loss of CO from gas-phase RuBr2(CO)3⁺ to form RuBr2(CO)2⁺
functional: ωB97M-V//ωB97X-D3(BJ)
remark: not checked against measurements; a ground state's spin is unsure
E_diss at 0 K: 1.46 eV